Q: What does DFT (r2SCAN) give for the (110) face of alpha-LaB3O6 (outermost layer O, subsurface O and B)?
A: The occupied surface-state level above the bulk VBM is 0.55 eV and the half the trace of the surface stress tensor (tensile positive) is 1.2 N/m.

Task: estimate the DFT (r2SCAN) result for the (11-20) face of NaSm3SiS7 (No. 173) (outermost layer a half-occupied layer of Na2Si2S2, subsurface 2 S) (remark: 4f levels left out).
Answer: occupied surface-state level above the bulk VBM 0.56 eV and half the trace of the surface stress tensor (tensile positive) 0.5 N/m

Q: What does DFT (r2SCAN) give for the (110) face of double perovskite Ba2MgWO6 (No. 225) (outermost layer 2 O, subsurface Ba2MgWO2)?
A: The occupied surface-state level above the bulk VBM is 0.45 eV and the half the trace of the surface stress tensor (tensile positive) is 0.3 N/m.

Task: estimate the DFT (r2SCAN) result for the (100) face of Sr2ZnHfS5 (No. 36) (outermost layer Sr2ZnHfS5, subsurface Sr2ZnHfS5).
Answer: occupied surface-state level above the bulk VBM 0.29 eV and half the trace of the surface stress tensor (tensile positive) 0.0 N/m